Calculations on ordered Zr0.5Ti0.5Se2 in P2/m with r²SCAN+D4 yield a mass density of 5.20 g/cm³ and an energy relative to the most stable decomposition products of 20 meV atom⁻¹.